DFT results

- P at the Cu(001)/TiN(001) coincidence interface, most energetically favourable site, 1 impurity atom per 0.83 nm², cell matching 13:9, misorientation 33.7°, strain on TiN 1.5%/1.5%: r²SCAN (remark: an idealized interface, with no sites tried inside the TiN) closest P-Cu separation at the solute atom 2.27 Å, closest P-Ti separation at the solute atom 2.62 Å, net atomic charge of the P solute (Bader) -0.78 e, Voronoi volume VV of solute P 11.4 Å^3